## 1T-CrSe2, orbitals: Cr Se
r²SCAN+rVV10 results
share of Cr s in the states at a free layer's Fermi level: 0.00 %
share of Cr d in the states at a free layer's Fermi level: 44 %
share of Se s in the states at a free layer's Fermi level: 0.00 %
share of Se p in the states at a free layer's Fermi level: 53 %

## Ta11PdSi24 in C2, (21-1) surface
DFT (r2SCAN) results
surface energy: 1.9 J/m²

## LiRh2Ge (110) surface in Fm-3m, #225
DFT (r2SCAN) results
work function: 4.2 eV

## SbB3O6 in C2, #5
DFT (r2SCAN) results
density: 3.76 g/cm³
energy above competing phases: -23 meV/atom
cohesive energy: 6.06 eV/atom

## Zn2TaN3 in Cmc21, #36
NEVPT2 results
energy of Co²⁺'s ⁴T1(F) band: 0.989 eV
energy of Co²⁺'s ⁴T1(P) band: 2.50 eV

## Cu3Au-type Pd3Sn (111) surface
RPA, on RPBE's structures results
adsorption energy of H in the RPA: -0.55 eV
adsorption energy of CO in the RPA: -1.25 eV
adsorption energy of H less that of CO in the RPA: 0.70 eV

## Rb2GeTe3O12 in R-3m, #166
DFT (r2SCAN) results
formation energy: -1.4 eV per atom

## UCu5In in Pnma, #62, hydrogen in an interstitial position
DFT (r2SCAN) results
binding energy of one added H atom: -0.03 eV
volume that one added H atom takes up: 3.0 Å³
change of the cell's net moment with one H atom added: 0.10 μB